Computed values

Q: What does transition-state theory on RPBE//r2SCAN+rVV10 give for the etch step (*Si)3SiBr + HBr(g) → (*Si)2SiBr2 + *SiH (HBr breaking the Si-Si back bond) on slab of Si(111) whose top-layer atoms are each capped with one H (1.15 nm² surface cell) (remark: r2SCAN+rVV10 missed its lab check on barriers; a higher saddle may lie on the way; a lower path may exist; other bonds change too)?
A: The base-10 logarithm of the reaction rate in s⁻¹ per unoccupied site, starting from the gaseous reactant at 1 Torr and 25 °C is -36.7, the base-10 logarithm of the reaction rate in s⁻¹ per unoccupied site, starting from the gaseous reactant at 1 Torr and 250 °C is -19.8 and the base-10 logarithm of the reaction rate in s⁻¹ per unoccupied site, starting from the gaseous reactant at 1 Torr and 600 °C is -10.8.